DFT results

formula; symmetry; theory; density [g/cm³]; energy above competing phases [meV/atom]; cohesive energy [eV/atom]; states at Fermi level [per eV per atom]
Sc4S3; Cmmm, orthorhombic; r²SCAN; 3.42; 10; 5.38; 0.47